Computed values

Task: estimate the DFT-r2SCAN result for a Ru2LaSi2N(100) slab (space group I4/mmm) (t_film = 4.1 Å).
Answer: work function φ 4.2 eV

Task: estimate the DFT-HSE06 result for a neutral Te monovacancy in HgCd2Se2Te (space group Cm) (36-atom host supercell).
Answer: mean outward relaxation of the nearest neighbours around the defect -0.221 angstrom and maximum host-atom displacement 1.988 angstrom

Task: estimate the DFT-PBEsol result for a CoLaSr(100) slab (space group Cmcm) (t_film = 7.8 Å).
Answer: magnetic moment 0.1 μ_B/atom

Q: What does DFT-r2SCAN give for a Hg2MgSe3(010) slab (space group Imm2) (t_film = 12.9 Å)?
A: The conduction band minimum below the vacuum level is 4.9 eV.

Task: estimate the DFT-PBEsol result for a Sc dopant on an Y site in Pd9Y2La (space group P4/mmm) (on 1 of 4 sublattice sites).
Answer: electronic density of states near the Fermi level (within about 0.4 eV) 0.563 states/eV per atom

Q: What does DFT-PBEsol give for Si substituting for Al (next to 8 Al and 4 Mo) in TaTiMo2Al12 (space group Fmmm) (1 in 24)?
A: The electronic density of states near the Fermi level (within about 0.4 eV) is 0.374 states/eV per atom.

Task: estimate the DFT-r2SCAN result for the (11-20) surface of BaMgAgGa (space group R3m) (4.7 Å film).
Answer: work function φ 3.1 eV

Q: What does DFT-r2SCAN give for HgAl11NbTaTi2 (space group P4/mmm)?
A: The lattice constant a is 3.881 angstrom and the length of lattice vector c is 17.24 angstrom.

Task: estimate the BLYP+D3 result for a nanosheet of aluminium thiophosphate (space group C2/m) (1 monolayer) (remark: doubtful: it includes the strain energy of another functional's geometry).
Answer: E_f -0.6 eV per atom

Q: What does WC give for a TcKRb2O4(100) slab (space group I-4) (t_film = 15.8 Å)?
A: The calculated energy band gap is 0.2 eV.

Q: What does rSCAN give for a MgCaS2(001) slab (space group Cmcm) (t_film = 10.9 Å)?
A: The E_vac − E_VBM is 5.5 eV.

Q: What does DFT (LDA) give for an InRh2U2(100) slab (space group P4/mbm) (t_film = 11.3 Å)?
A: The work function φ is 3.5 eV.

Q: What does DFT (LDA) give for Mg substituting for Ti in TiAl2 (space group I41/amd) (5% Mg)?
A: The electronic density of states near the Fermi level (within about 0.4 eV) is 0.454 states/eV per atom.

Q: What does DFT-PBEsol give for a neutral B interstitial in Mg2ScZn9 (space group C2/m) (36-atom cell, from the pure elements)?
A: The defect formation enthalpy ΔH_f is 2.2 eV.

Task: estimate the r2SCAN+D3(BJ)-ATM+SOC result for a neutral C monovacancy in Y2CS (space group R-3m) (28-atom supercell, referenced to the pure elements).
Answer: defect formation enthalpy ΔH_f 1.3 eV

Q: What does MACE-MPA-0 (machine-learned potential) give for Fe5Co2Pt2Ni (space group P4mm)?
A: The lowest optical phonon frequency at Γ (imaginary shown as negative) is 58.05 cm⁻¹.